Simulation summary

Formula, Case, Method, Remark, Result
H-terminated Si(111) (one H per surface Si atom), "etch step (*Si)3Si(NH2) + H2O(g) → (*Si)2Si(NH2)(OH) + *SiH (H2O breaking the Si-Si back bond), 1.15 nm² surface cell", transition-state theory on RPBE//r2SCAN+rVV10, r2SCAN+rVV10 missed its lab check on barriers, log10 of the elementary-step rate per free surface site in s⁻¹ from the gas at p = 1 Torr and T = 25 °C -34.4; log10 of the elementary-step rate per free surface site in s⁻¹ from the gas at p = 1 Torr and T = 250 °C -18.9; log10 of the elementary-step rate per free surface site in s⁻¹ from the gas at p = 1 Torr and T = 600 °C -10.6
m-ZrO2(-111) fluorinated to 18.0 F per nm², "ligand transfer F* + AlCl3 → Cl* + AlFCl2, which hands Cl to a top Zr atom (originally bonded to 5 F and 3 O), 1.33 nm² surface cell", transition-state theory on RPBE//r2SCAN+rVV10, "r2SCAN+rVV10 missed its lab check on barriers; a higher saddle may lie on the way; the products lie above the transition state; the starting site has a lower form; the surface is metastable, as it has a lower form", "log10 of the gas-surface reaction rate per open site in s⁻¹ at 1 Torr and 250 °C, gas phase as the initial state -11.8; log10 of the gas-surface reaction rate per open site in s⁻¹ at 1 Torr and 350 °C, gas phase as the initial state -9.9"
"SiO2(101) (α-cristobalite, 4.9 F/nm²)", "etch step (*O)2SiF2 + CH3F(g) → (*O)SiF3 + *OCH3 (CH3F breaking the Si-O back bond; once the site has reacted with 1 HF), 1.63 nm² surface cell", transition-state theory on RPBE//r2SCAN+rVV10, r2SCAN+rVV10 missed its lab check on barriers, log10 of the elementary-step rate per free surface site in s⁻¹ from the gas at p = 1 Torr and T = 25 °C -48.2; log10 of the elementary-step rate per free surface site in s⁻¹ from the gas at p = 1 Torr and T = 250 °C -26.7; log10 of the elementary-step rate per free surface site in s⁻¹ from the gas at p = 1 Torr and T = 600 °C -15.0
otherwise H-covered 4H-SiC(000-1) with bilayer steps, "reaction GeH4(g) → GeH3* + H* (dissociative adsorption; GeH3 goes to the C atom and H to the Si atom) at an atom of a step's edge and a top atom bonded to it (bare Si and bare C), 2.62 nm² cell", transition-state theory on RPBE//r2SCAN+rVV10, r2SCAN+rVV10 missed its lab check on barriers, "common logarithm of the barrier-crossing frequency per free site, in s⁻¹, from the gas at 1 Torr and 1100 °C 0.5; common logarithm of the barrier-crossing frequency per free site, in s⁻¹, from the gas at 1 Torr and 1350 °C 0.9; common logarithm of the barrier-crossing frequency per free site, in s⁻¹, from the gas at 1 Torr and 1600 °C 1.3"
otherwise H-covered Ge(110), "reaction SiH4(g) → SiH3* + H* (dissociative adsorption) at two bonded surface atoms (bare Ge and bare Ge), 1.36 nm² cell", transition-state theory on rev-vdW-DF2//r2SCAN+rVV10, r2SCAN+rVV10 missed its lab check on barriers, "common logarithm of the barrier-crossing frequency per free site, in s⁻¹, from the gas at 1 Torr and 300 °C -3.2; common logarithm of the barrier-crossing frequency per free site, in s⁻¹, from the gas at 1 Torr and 400 °C -2.3; common logarithm of the barrier-crossing frequency per free site, in s⁻¹, from the gas at 1 Torr and 500 °C -1.6; log10 of the rate constant in s⁻¹ from the adsorbed state at 300 °C 4.1; log10 of the rate constant in s⁻¹ from the adsorbed state at 400 °C 5.2; log10 of the rate constant in s⁻¹ from the adsorbed state at 500 °C 6.0"
a-Si3N4 with 4.3 NH2/nm² and 4.3 NH/nm², "etch step (*N)2SiF2 + H2O(g) → (*N)SiF2(OH) + *NH (H2O breaking the Si-N back bond; once the site has reacted with 1 HF), cleavage of the 1.72 Å bond of the Si initially coordinated by F at 1.59 and 1.60 Å and N at 1.72 and 1.73 Å, cell area 1.16 nm²", transition-state theory on HSE06-D3(BJ)//r2SCAN+rVV10, "r2SCAN+rVV10 missed its lab check on barriers; its edge-sharing tetrahedra may be unusually reactive; one patch of a glass that a learned potential made; one site of one small amorphous model; the surface is metastable, as it has a lower form", log10 of the elementary-step rate per free surface site in s⁻¹ from the gas at p = 1 Torr and T = 25 °C -16.7; log10 of the elementary-step rate per free surface site in s⁻¹ from the gas at p = 1 Torr and T = 250 °C -8.7; log10 of the elementary-step rate per free surface site in s⁻¹ from the gas at p = 1 Torr and T = 600 °C -4.3; log10 of the rate constant in s⁻¹ for reaction from the adsorbed state at 25 °C -16.2; log10 of the rate constant in s⁻¹ for reaction from the adsorbed state at 250 °C -4.1; log10 of the rate constant in s⁻¹ for reaction from the adsorbed state at 600 °C 2.4
GaF3(01-12) at its fivefold site, "ligand transfer F* + SiHCl(CH3)2 → Cl* + SiHF(CH3)2, which hands Cl to a top Ga atom (originally bonded to 5 F), 2.01 nm² cell", transition-state theory on ωB97M-V//r2SCAN+rVV10, r2SCAN+rVV10 missed its lab check on barriers, "log10 of the gas-surface reaction rate per open site in s⁻¹ at 1 Torr and 350 °C, gas phase as the initial state 4.6; log10 of the rate constant (s⁻¹) from the adsorbed state at 150 °C 6.4; log10 of the rate constant (s⁻¹) from the adsorbed state at 250 °C 7.5; log10 of the rate constant (s⁻¹) from the adsorbed state at 350 °C 8.2"
Si(001)-(2×1)-H surface, "reaction Si3H8(g) + H* → SiH3* + Si2H6(g) (exchange with a surface group; the molecule's Si atom gives one of its own H atoms to the leaving group, and takes the surface's) at a surface Ge atom next to Ge, 2.36 nm² surface cell", transition-state theory on ωB97M-V//r2SCAN+rVV10 with a CCSD(T) cluster correction, not checked against measurements, "common logarithm of the barrier-crossing frequency per free site, in s⁻¹, from the gas at 1 Torr and 400 °C -10.1; common logarithm of the barrier-crossing frequency per free site, in s⁻¹, from the gas at 1 Torr and 600 °C -7.3; common logarithm of the barrier-crossing frequency per free site, in s⁻¹, from the gas at 1 Torr and 800 °C -5.6; common logarithm of the barrier-crossing frequency per free site, in s⁻¹, from the gas at 1 Torr and 1000 °C -4.4; log10 of the rate constant in s⁻¹ from the adsorbed state at 400 °C -2.3; log10 of the rate constant in s⁻¹ from the adsorbed state at 600 °C 1.2"
clean Si0.25Ge0.75(001)-2×1, "reaction SiH2Cl2(g) → SiHCl2* + H* (dissociative adsorption) at the two atoms of one dimer (bare Si and bare Si), 2.51 nm² cell", transition-state theory on RPBE//r2SCAN+rVV10, r2SCAN+rVV10 missed its lab check on barriers; one random arrangement of the alloy, "common logarithm of the barrier-crossing frequency per free site, in s⁻¹, from the gas at 1 Torr and 300 °C -2.8; common logarithm of the barrier-crossing frequency per free site, in s⁻¹, from the gas at 1 Torr and 400 °C -2.2; common logarithm of the barrier-crossing frequency per free site, in s⁻¹, from the gas at 1 Torr and 500 °C -1.7"
clean Ag(111) slab, "etch step SF6(g) → 3 F (each on 2 Ag) + SF3 (near the surface, with no covalent bond to it), where the SF3 is held as a cation (SF6 breaking its S-F bond), 1.15 nm² surface cell", transition-state theory on RPBE//r2SCAN+rVV10, not checked against measurements; a structure isn't fully relaxed, "log10 of the gas-surface reaction rate per open site in s⁻¹ at 1 Torr and 25 °C, gas phase as the initial state -4.8; log10 of the gas-surface reaction rate per open site in s⁻¹ at 1 Torr and 250 °C, gas phase as the initial state -0.8; log10 of the gas-surface reaction rate per open site in s⁻¹ at 1 Torr and 600 °C, gas phase as the initial state 1.6"
HfF4(100) slab, "ligand transfer F* + BBr3 → Br* + BFBr2, which hands Br to a top Hf atom (originally bonded to 6 F), 1.52 nm² surface cell", transition-state theory on ωB97M-V//r2SCAN+rVV10, r2SCAN+rVV10 missed its lab check on barriers; a lower path may exist, "log10 of the gas-surface reaction rate per open site in s⁻¹ at 1 Torr and 150 °C, gas phase as the initial state 3.8; log10 of the gas-surface reaction rate per open site in s⁻¹ at 1 Torr and 250 °C, gas phase as the initial state 3.1; log10 of the gas-surface reaction rate per open site in s⁻¹ at 1 Torr and 350 °C, gas phase as the initial state 2.7; log10 of the rate constant (s⁻¹) from the adsorbed state at 150 °C 9.3; log10 of the rate constant (s⁻¹) from the adsorbed state at 250 °C 10.0; log10 of the rate constant (s⁻¹) from the adsorbed state at 350 °C 10.5"
H-precovered GaN(000-1), "reaction Al(CH3)3(g) + H* → Al(CH3)2* + CH4(g) (exchange with a surface group; the molecule's C atom bonds to the surface group's H atom, and the rest of the molecule stays on the surface) at a surface N atom, fractional H surface coverage 0.75, slab supercell with 1.05 nm² surface area per side", transition-state theory on RPBE//r2SCAN+rVV10, not checked against measurements, "common logarithm of the barrier-crossing frequency per free site, in s⁻¹, from the gas at 1 Torr and 700 °C -2.5; common logarithm of the barrier-crossing frequency per free site, in s⁻¹, from the gas at 1 Torr and 900 °C -2.1; common logarithm of the barrier-crossing frequency per free site, in s⁻¹, from the gas at 1 Torr and 1100 °C -1.8; log10 of the rate constant in s⁻¹ from the adsorbed state at 700 °C 7.1; log10 of the rate constant in s⁻¹ from the adsorbed state at 900 °C 8.2; log10 of the rate constant in s⁻¹ from the adsorbed state at 1100 °C 9.0"
"otherwise H-covered Si0.75Ge0.25(001)-2×1, strained to the lattice of Si (−1.0%)", "reaction Ge2H6(g) → GeH3* + GeH3* (dissociative adsorption; GeH3 goes to the Ge atom and GeH3 to the Si atom) at the two atoms of one dimer (bare Si and bare Ge), 2.36 nm² cell", transition-state theory on ωB97M-V//r2SCAN+rVV10, r2SCAN+rVV10 missed its lab check on barriers; one random arrangement of the alloy, "common logarithm of the barrier-crossing frequency per free site, in s⁻¹, from the gas at 1 Torr and 400 °C -0.9; common logarithm of the barrier-crossing frequency per free site, in s⁻¹, from the gas at 1 Torr and 600 °C -0.3; common logarithm of the barrier-crossing frequency per free site, in s⁻¹, from the gas at 1 Torr and 800 °C 0.2; common logarithm of the barrier-crossing frequency per free site, in s⁻¹, from the gas at 1 Torr and 1000 °C 0.5; log10 of the rate constant in s⁻¹ from the adsorbed state at 400 °C 5.4; log10 of the rate constant in s⁻¹ from the adsorbed state at 600 °C 7.1"
m-HfO2(-111) fluorinated to 18.3 F per nm², "etch step *HfF4 + HCl(g) → *HfF4-Cl + H (on 1 O) (HCl splitting its H-Cl bond), one Hf at the site coordinated before the step to O at 1.96, 1.98 and 2.22 Å and F at 2.01, 2.05, 2.14 and 2.34 Å, 1.31 nm² simulation cell", transition-state theory on ωB97M-V//r2SCAN+rVV10, "not checked against measurements; the surface is metastable, as it has a lower form", "log10 of the gas-surface reaction rate per open site in s⁻¹ at 1 Torr and 25 °C, gas phase as the initial state -11.8; log10 of the gas-surface reaction rate per open site in s⁻¹ at 1 Torr and 250 °C, gas phase as the initial state -5.8; log10 of the gas-surface reaction rate per open site in s⁻¹ at 1 Torr and 600 °C, gas phase as the initial state -2.6; log10 of the rate constant (s⁻¹) from the adsorbed state at 25 °C -7.1; log10 of the rate constant (s⁻¹) from the adsorbed state at 250 °C 1.1; log10 of the rate constant (s⁻¹) from the adsorbed state at 600 °C 5.5"
amorphous AlOF, "ligand transfer F* + SiCl4 → Cl* + SiFCl3, which hands Cl to a top Al atom (originally bonded to 4 F and 2 O), 1.39 nm² surface cell", transition-state theory on RPBE//r2SCAN+rVV10, r2SCAN+rVV10 missed its lab check on barriers; a lower path may exist; one site of one small amorphous model; the starting site has a lower form, "log10 of the gas-surface reaction rate per open site in s⁻¹ at 1 Torr and 150 °C, gas phase as the initial state -22.3; log10 of the gas-surface reaction rate per open site in s⁻¹ at 1 Torr and 250 °C, gas phase as the initial state -17.9; log10 of the gas-surface reaction rate per open site in s⁻¹ at 1 Torr and 350 °C, gas phase as the initial state -14.9"